| Formula | Space group | Case | Functional | Work function [eV] |
|---|---|---|---|---|
| V$_4$Mo$_4$Cr (110) surface | I4/mmm | film 12.8 angstroms in thickness | PBEsol | 4.70 |